Calculated properties

Crystal	Symmetry	System	Functional	Result
rhombohedral trinickel carbide	-	substitutional tantalum on the nickel site, 1/24 substitution	DFT-LDA	mean density of states in a window of roughly ±0.4 eV centred on E_F 0.601 states/eV per atom
CrMoPt₆	P6̄m2	-	PBEsol+SOC	mean density of states in a window of roughly ±0.4 eV centred on E_F 1.084 states/eV per atom; largest on-site spin moment 2.810 μ_B; maximum on-site orbital magnetic moment (absolute value) 0.134 μ_B
Ni₃Sn	P6₃/mmc	substitutional cadmium on the nickel site, 1/18 substitution	HSE	mean density of states in a window of roughly ±0.4 eV centred on E_F 0.378 states/eV per atom
BaCuSi	P2₁3	-	r2SCAN+SOC	mean density of states in a window of roughly ±0.4 eV centred on E_F 0.536 states/eV per atom